Simulation summary

SnZn2Ca2 (#71) | r²SCAN | E_f -0.44 eV atom⁻¹
ReCuF6 (#2) | r²SCAN | E_f -2.14 eV atom⁻¹